harmonic transition-state theory on r2SCAN+rVV10//rev-vdW-DF2 run on elementary step AlH(CH3)2I* → AlH(CH3)2* + I* on the Al-terminated (110) surface of γ-TiAl (remark: the same calculation in rev-vdW-DF2 missed its lab check on barriers; an adsorbate has partly split; only an estimate, as no saddle converged; the slab's lower magnetic state isn't used) finished: log10(kf/s⁻¹) at 200 °C = 9.8, log10(kf/s⁻¹) at 300 °C = 10.2, log10(kf/s⁻¹) at 400 °C = 10.5
harmonic transition-state theory on RPBE//rev-vdW-DF2 run on surface reaction CO2_ads → CO_ads + O_ads on single-crystal W(110) finished: log10(kf/s⁻¹) at 200 °C = 11.8, log10(kf/s⁻¹) at 300 °C = 12.1, log10(kf/s⁻¹) at 400 °C = 12.3, log10 of the reverse reaction rate per site in s⁻¹ at unit coverages and 300 °C = -2.4, log10 of the reaction probability per incident gas molecule at 300 °C = 0.0
harmonic transition-state theory on r2SCAN+rVV10//rev-vdW-DF2 run on elementary step CH3OH* + Cl* → CH3O* + HCl* on Ru(0001) (remark: the same calculation in rev-vdW-DF2 missed its lab check on barriers; only an estimate, as no saddle converged) finished: 200 °C forward rate constant per site at unit coverages, log10(k/s⁻¹) = -1.5, 300 °C forward rate constant per site at unit coverages, log10(k/s⁻¹) = 1.1, 400 °C forward rate constant per site at unit coverages, log10(k/s⁻¹) = 3.0, log10 of the reverse reaction rate per site in s⁻¹ at unit coverages and 300 °C = 11.7
harmonic transition-state theory on r2SCAN+rVV10//rev-vdW-DF2 run on surface reaction CH3CH2CHCH2_ads → CH3CHCHCH2_ads + H_ads on single-crystal Mo(110) (remark: the same calculation in rev-vdW-DF2 missed its lab check on barriers) finished: log10(kf/s⁻¹) at 200 °C = 10.8, log10(kf/s⁻¹) at 300 °C = 11.3, log10(kf/s⁻¹) at 400 °C = 11.7, log10 of the reverse reaction rate per site in s⁻¹ at unit coverages and 300 °C = 4.6, log10 of the reaction probability per incident gas molecule at 300 °C = 0.0
harmonic transition-state theory on optB88-vdW//rev-vdW-DF2 run on reaction Me-amd* → CH3NC(CH3)NCH2* + H* on Al/Co-terminated CoAl(110), Me-amd: N,N'-dimethylacetamidinate (remark: the same calculation in rev-vdW-DF2 missed its lab check on barriers; the program warned about an electronic state) finished: log10(kf/s⁻¹) at 200 °C = 7.9, log10(kf/s⁻¹) at 300 °C = 8.6, log10(kf/s⁻¹) at 400 °C = 9.0, log10 of the reverse reaction rate per site in s⁻¹ at unit coverages and 300 °C = 5.4
harmonic transition-state theory on r2SCAN+rVV10//rev-vdW-DF2 run on reaction Ni(CH2CHCH2)(Cp)* → Ni(CH2CHCH2)* + (Cp)* on Ni(111) (remark: the same calculation in rev-vdW-DF2 missed its lab check on barriers; the saddle is mainly another motion than the bond's breaking) finished: log10(kf/s⁻¹) at 200 °C = 7.5, log10(kf/s⁻¹) at 300 °C = 8.3, log10(kf/s⁻¹) at 400 °C = 8.9, log10 of the reverse reaction rate per site in s⁻¹ at unit coverages and 300 °C = -4.7, log10 of the reaction probability per incident gas molecule at 300 °C = 0.0
harmonic transition-state theory on rev-vdW-DF2 run on splitting of adsorbed SiC into adsorbed carbon and adsorbed Si on Al-terminated Al3Ta(110) (remark: this method missed its lab check on barriers) finished: log10(kf/s⁻¹) at 200 °C = -1.1, log10(kf/s⁻¹) at 300 °C = 1.3, log10(kf/s⁻¹) at 400 °C = 3.0, log10 of the reverse reaction rate per site in s⁻¹ at unit coverages and 300 °C = 12.1
harmonic transition-state theory on rev-vdW-DF2 run on SiHF3* dissociation to SiF3* + H* on Ni-terminated δ-Ni2Si(100) (cell axes ordered b < a < c) (remark: this method missed its lab check on barriers; it probably has a faster way to split) finished: log10(kf/s⁻¹) at 200 °C = 12.7, log10(kf/s⁻¹) at 300 °C = 12.9, log10(kf/s⁻¹) at 400 °C = 13.0, log10 of the reverse reaction rate per site in s⁻¹ at unit coverages and 300 °C = 11.7, log10 of the reaction probability per incident gas molecule at 300 °C = 0.0
harmonic transition-state theory on rev-vdW-DF2 run on cyclo[CCCH2CH2CH(O)CHCH2CH2]_ad + O_ad → cyclo[CCCH2CH2CCH(O)CH2CH2]_ad + OH_ad on the (211) surface of Ir (remark: this method missed its lab check on barriers; a lower path, on which other bonds change too, may exist; a much lower path may exist) finished: 200 °C forward rate constant per site at unit coverages, log10(k/s⁻¹) = -10.4, 300 °C forward rate constant per site at unit coverages, log10(k/s⁻¹) = -6.2, 400 °C forward rate constant per site at unit coverages, log10(k/s⁻¹) = -3.3, log10 of the reverse reaction rate per site in s⁻¹ at unit coverages and 300 °C = -4.9
harmonic transition-state theory on rev-vdW-DF2 run on dissociation of adsorbed C2H6 into adsorbed C2H5 and H on the Co/Si-terminated CoSi(100) surface (remark: this method missed its lab check on barriers) finished: log10(kf/s⁻¹) at 200 °C = 5.7, log10(kf/s⁻¹) at 300 °C = 6.8, log10(kf/s⁻¹) at 400 °C = 7.6, log10 of the reverse reaction rate per site in s⁻¹ at unit coverages and 300 °C = 8.9, log10 of the reaction probability per incident gas molecule at 300 °C = -4.8
harmonic transition-state theory on r2SCAN+rVV10//rev-vdW-DF2 run on the reaction Si2H6* → 2 SiH3* on Sc/Si-terminated ScSi(010) (axes c < a < b) (remark: the same calculation in rev-vdW-DF2 missed its lab check on barriers; the barrier may be too low, as DFT didn't follow the whole path; an earlier saddle may be higher; the saddle is mainly another motion than the bond's breaking) finished: log10(kf/s⁻¹) at 200 °C = 7.0, log10(kf/s⁻¹) at 300 °C = 8.1, log10(kf/s⁻¹) at 400 °C = 8.9, log10 of the reverse reaction rate per site in s⁻¹ at unit coverages and 300 °C = 5.0, log10 of the reaction probability per incident gas molecule at 300 °C = 0.0
harmonic transition-state theory on r2SCAN+rVV10//rev-vdW-DF2 run on reaction SiC* → C* + Si* on Si-terminated NbSi2(10-12) (remark: the same calculation in rev-vdW-DF2 missed its lab check on barriers) finished: log10(kf/s⁻¹) at 200 °C = -3.5, log10(kf/s⁻¹) at 300 °C = -0.6, log10(kf/s⁻¹) at 400 °C = 1.5, log10 of the reverse reaction rate per site in s⁻¹ at unit coverages and 300 °C = 7.9
harmonic transition-state theory on RPBE//rev-vdW-DF2 run on adsorbed-state dissociation Al(N(CH3)2)I2* → AlI2* + N(CH3)2* on Al3Sc(111) terminated by both Al and Sc finished: log10(kf/s⁻¹) at 200 °C = 6.6, log10(kf/s⁻¹) at 300 °C = 7.8, log10(kf/s⁻¹) at 400 °C = 8.7, log10 of the reverse reaction rate per site in s⁻¹ at unit coverages and 300 °C = 11.0, log10 of the reaction probability per incident gas molecule at 300 °C = -2.2
harmonic transition-state theory on rev-vdW-DF2 run on elementary step *PtF6 + *H → *PtF5 + *HF on the Si-terminated (011) surface of PtSi (b < a < c setting) (remark: this method missed its lab check on barriers; the path may rise further; only an estimate, as no saddle converged; further bonds break past the saddle) finished: 200 °C forward rate constant per site at unit coverages, log10(k/s⁻¹) = 2.9, 300 °C forward rate constant per site at unit coverages, log10(k/s⁻¹) = 4.7, 400 °C forward rate constant per site at unit coverages, log10(k/s⁻¹) = 5.9, log10 of the reverse reaction rate per site in s⁻¹ at unit coverages and 300 °C = 0.0
harmonic transition-state theory on optB88-vdW//rev-vdW-DF2 run on surface reaction CHCHCCHO_ads → CHCHCCO_ads + H_ads on single-crystal Cu(111) (remark: the same calculation in rev-vdW-DF2 missed its lab check on barriers) finished: log10(kf/s⁻¹) at 200 °C = 4.0, log10(kf/s⁻¹) at 300 °C = 5.7, log10(kf/s⁻¹) at 400 °C = 6.9, log10 of the reverse reaction rate per site in s⁻¹ at unit coverages and 300 °C = 7.3
harmonic transition-state theory on rev-vdW-DF2 run on SiFCH3* dissociation to SiCH3* + F* on Si-terminated IrSi(011) (cell axes ordered b < a < c) (remark: this method missed its lab check on barriers) finished: log10(kf/s⁻¹) at 200 °C = 7.6, log10(kf/s⁻¹) at 300 °C = 8.5, log10(kf/s⁻¹) at 400 °C = 9.1, log10 of the reverse reaction rate per site in s⁻¹ at unit coverages and 300 °C = 8.3
harmonic transition-state theory on RPBE//rev-vdW-DF2 run on splitting of Al(CH3)2Cl* into Al(CH3)Cl* + CH3* on the mixed aluminum/iridium-terminated IrAl(110) surface (remark: only an estimate, as no saddle converged) finished: log10(kf/s⁻¹) at 200 °C = 13.0, log10(kf/s⁻¹) at 300 °C = 13.1, log10(kf/s⁻¹) at 400 °C = 13.1, log10 of the reverse reaction rate per site in s⁻¹ at unit coverages and 300 °C = 9.0, log10 of the reaction probability per incident gas molecule at 300 °C = 0.0
harmonic transition-state theory on RPBE//rev-vdW-DF2 run on dissociation of adsorbed CH2 into adsorbed CH and H on the Ni/Si-terminated NiSi(111) surface finished: log10(kf/s⁻¹) at 200 °C = 0.8, log10(kf/s⁻¹) at 300 °C = 3.0, log10(kf/s⁻¹) at 400 °C = 4.6, log10 of the reverse reaction rate per site in s⁻¹ at unit coverages and 300 °C = 2.5
harmonic transition-state theory on rev-vdW-DF2 run on the reaction CH2CH* → C2H2* + H* on Hf/N-terminated HfN(100) (remark: this method missed its lab check on barriers; the program warned about an electronic state) finished: log10(kf/s⁻¹) at 200 °C = 3.4, log10(kf/s⁻¹) at 300 °C = 5.1, log10(kf/s⁻¹) at 400 °C = 6.2, log10 of the reverse reaction rate per site in s⁻¹ at unit coverages and 300 °C = 6.7
harmonic transition-state theory on rev-vdW-DF2 run on reaction Ni(CH3N(CH3)CH2C(CH3)O)* → Ni* + CH3N(CH3)CH2C(CH3)O* on Al/Ni-terminated NiAl(110) (remark: this method missed its lab check on barriers) finished: log10(kf/s⁻¹) at 200 °C = 1.2, log10(kf/s⁻¹) at 300 °C = 3.0, log10(kf/s⁻¹) at 400 °C = 4.2, log10 of the reverse reaction rate per site in s⁻¹ at unit coverages and 300 °C = 6.9
harmonic transition-state theory on RPBE//rev-vdW-DF2 run on the reaction Cu(cod)* → Cu(cyclo[CCH2CH2CHCHCH2CH2CH])* + H* on Al-terminated θ-CuAl2(001), cod: 1,5-cyclooctadiene finished: log10(kf/s⁻¹) at 200 °C = 1.9, log10(kf/s⁻¹) at 300 °C = 4.0, log10(kf/s⁻¹) at 400 °C = 5.4
harmonic transition-state theory on rev-vdW-DF2 run on the reaction MoF5* + SiCl3* → MoF4* + SiCl3F* on Si-terminated hexagonal MoSi2(10-11) (remark: this method missed its lab check on barriers; the surface itself rearranges; further bonds break past the saddle) finished: 200 °C forward rate constant per site at unit coverages, log10(k/s⁻¹) = -1.1, 300 °C forward rate constant per site at unit coverages, log10(k/s⁻¹) = 1.5, 400 °C forward rate constant per site at unit coverages, log10(k/s⁻¹) = 3.2, log10 of the reverse reaction rate per site in s⁻¹ at unit coverages and 300 °C = -2.0
harmonic transition-state theory on optB88-vdW//rev-vdW-DF2 run on reaction Ta(N(CH3)2)N* + H* → TaN* + HN(CH3)2* on N-terminated ε-TaN(10-11) (remark: the same calculation in rev-vdW-DF2 missed its lab check on barriers; the saddle is only one stage's, and another may be higher; a lower path, on which other bonds change too, may exist; DFT didn't follow the whole path) finished: 200 °C forward rate constant per site at unit coverages, log10(k/s⁻¹) = -14.0, 300 °C forward rate constant per site at unit coverages, log10(k/s⁻¹) = -9.4, 400 °C forward rate constant per site at unit coverages, log10(k/s⁻¹) = -6.1, log10 of the reverse reaction rate per site in s⁻¹ at unit coverages and 300 °C = 0.7
harmonic transition-state theory on r2SCAN+rVV10//rev-vdW-DF2 run on dissociation of adsorbed TiNF2 into adsorbed TiNF and F on the N/Ti-terminated TiN(100) surface (remark: the same calculation in rev-vdW-DF2 missed its lab check on barriers) finished: log10(kf/s⁻¹) at 200 °C = -9.9, log10(kf/s⁻¹) at 300 °C = -5.9, log10(kf/s⁻¹) at 400 °C = -3.1, log10 of the reverse reaction rate per site in s⁻¹ at unit coverages and 300 °C = 3.6